DFT results

r2SCAN+rVV10 predicts that Ba3SrRu2O9 (C2/c) has a largest atomic moment of 1.42 μB, a magnetisation of 0.00 T and a lead of parallel spins over the best other order of -61 meV per magnetic atom.
r2SCAN gives ordered Ba1.5Ca0.5SnO3 (P-3m1, No. 164) a volume of 19.1 Å³ per atom.
r2SCAN+rVV10, Reuss's bound at 300 K gives Sc5Se7 (P-1, No. 2) a Reuss bulk modulus at 300 K by r2SCAN of 57.4 GPa.
r2SCAN+rVV10 gives the (10-12) surface of NiAs-type TiAs (P63/mmc) a work function of 4.13 eV.